First-principles data

gamma-indium monoselenide (R3m), fluorine atom occupying a selenium lattice site, Wyck. 3a, frac. coords. 0 0 0.28; HSE06; no-phonon line energy for hole trapping by the defect in charge state 0: 0.92 eV; Franck–Condon shift for hole capture at charge 0: 0.65 eV; mean phonon energy of the q → q + 1 hole-capture transition with q = 0: 15 meV; lower bound on the electron–phonon coupling strength (Huang–Rhys S) for hole capture at defect charge 0: 42.5; classical barrier ΔEb for non-radiative hole capture in the 0 charge state: 0.03 eV
monoclinic hafnia, lithium–nitrogen complex (Liᵢ–N_O); HSE06 (remark: some electrons of N_O–Li_i(-2) may be the host's own; shallow levels aren't counted); minimum stable defect charge q: -2 e
h-boron nitride, boron–boron complex (B_N–B_N); HSE06; Eb for (B_N-B_N)[0] formed from B_N[0] + B_N[0] (positive means attraction): 3.16 eV; Eb for (B_N-B_N)[-] formed from B_N[-] + B_N[0] (positive means attraction): 2.66 eV; Eb for (B_N-B_N)[2-] formed from B_N[-] + B_N[-] (positive means attraction): 1.07 eV
TiGe₂O₆ (C2/c); r²SCAN; volume: 12.9 Å3/atom
Ca₅Ga₂As₆ (Pbam), germanium atom occupying an arsenic lattice site, 4h position, fractional coordinates 0.02, 0.41, 0.5; r2SCAN with HSE06 band edges (remark: further charges may be stable); number of unpaired spins in charge state 0: 1; number of unpaired spins in charge state -1: 0.00
La₂NiAl₄Ge₂ (I4/mmm), (0 0 1) facet, outermost layer La, subsurface Ge; r²SCAN; mean tensile surface stress (τ11 + τ22)/2: -0.4 N/m
UCo (I2₁3), (2 1 1) facet, outermost layer U (out of UCo), subsurface Co; r²SCAN; E_vac − EF: 3.29 eV
SrHfSi3O9 (P-6c2), N on O's site, site 6k at 0.42 0.29 0.25; r2SCAN with HSE06 band edges (remark: further charges may be stable); number of unpaired spins in charge state 0: 1; number of unpaired spins in charge state -1: 0.00
anatase titania (I4₁/amd), interstitial phosphorus (Pᵢ) diffusion, +5 charge state; r²SCAN; 3D migration barrier: 2.37 eV
wurtzite ZnTe (P63mc), interstitial H; HSE06; transition level (+/-) above Ev: 1.02 eV; transition level (+/-) below Ec: 1.33 eV
Sc₂Pt₂In (P4/mbm), (2 0 1) facet, outermost layer Pt, subsurface Sc; r²SCAN; mean tensile surface stress (τ11 + τ22)/2: 1.1 N/m
SrZnAsF (P4/nmm), F on As's site; r2SCAN with HSE06 band edges (remark: further charges may be stable); zero-phonon transition energy for electron capture by the q = +2 defect: 1.05 eV; E_rel (e⁻ capture at q = +2): 0.61 eV; mean phonon energy of the q → q − 1 electron-capture transition with q = +2: 16 meV; lower-bound estimate of the Huang–Rhys parameter S for electron trapping in charge state +2: 39.3; configuration-coordinate crossing-point barrier for electron capture by the +2 charge state: 0.08 eV; emission peak energy for radiative electron capture in charge state +2: 0.44 eV
FeNbF₆ (P1̄), (0 1 1̄) facet, outermost layer F, subsurface 2 F, from the bulk band edges; r2SCAN+U; E_vac − E_VBM: 5.16 eV
Ti₄CrC₅ (R3̄m), (0001) facet, outermost layer half a layer of Cr, subsurface C; r²SCAN; vertical relaxation of surface chromium (negative towards the centre of the slab): -0.30 angstrom
Sr₂NiMoO₆ (strontium nickel molybdate) (I4/m), (1 0 0) facet, outermost layer O, subsurface O; r2SCAN+U; calculated electronic band gap of the surface: 2.10 eV
LaBrClF (R3m); r2SCAN+rVV10; E_exf: 11.4 meV/Å²; energy per atom required to isolate a layer from the bulk: 43 meV per atom; work function difference ΔΦ between the two faces of the monolayer: 0.13 eV; out-of-plane distance between a layer's outermost nuclei: 3.74 angstrom